DFT results

crystal  system  functional  remark  result
(-111) facet of monoclinic ZrO2 hydroxylated to 4.5 bridging OH sites per nm²  band of the Zr-O stretch of O bonded to Mo and Zr (mixed with the antisymmetric Zr-O stretch of O bonded to Mo and three Zr; Mo-O stretch of O bonded to Mo and three Zr; one mode per cell) at the reacting site after the step O-H* + MoO2Cl2 → O-MoO2Cl* + HCl, 1.3 nm² cell  r2SCAN+rVV10  such values missed their lab check in r2SCAN+rVV10; the product may have lower forms; less sure, as it couples to atoms that were held  harmonic frequency 496 1/cm; harmonic wavenumber after deuteration (H → D) 498 1/cm
SiO2(101) (α-cristobalite, 4.9 single silanols/nm²)  band of the Si-O stretch of OH bonded to Si (mixed with the bend of OH bonded to Si; motion of the slab's own bonds; the higher in wavenumber of 2 such; one mode per cell) at the reacting site before the step O-SiMe3* + SiH2Cl2 → O-SiH2Cl* + SiMe3Cl (earlier: SiMe3(NMe2) binds at O-H and loses NMe2 as HNMe2), 1.6 nm² cell  rev-vdW-DF2  such values missed their lab check in r2SCAN+rVV10  harmonic frequency 928 1/cm